Computed values

Within r2SCAN+rVV10, an isolated slab with 8 metal-atom layers built from bulk ferroelectric Pca21 HfO2 in the (101) orientation (polar axis c, with 2 × (F⁻ added on the positive face and O replaced by F on the negative face) per 36 Å² cell) (remark: not checked against measurements; it may have no barrier to the lower form; only metastable) is found to have a mean bond length in cation layer 7 (counted from the polarization's positive face) of 2.113 Å and a mean bond length in cation layer 8 (counted from the polarization's positive face) of 2.007 Å.